According to DFT-r2SCAN, CaAu2Zn3 in P6/mmm has a worst-axis resistivity scaling figure of merit ρ0 × λ of 14.5 ×10⁻¹⁶ Ω m². According to DFT-r2SCAN, Fe1 Ru2 Sc3 in P4/mmm has a worst-axis resistivity scaling figure of merit ρ0 × λ of 17.3 ×10⁻¹⁶ Ω m².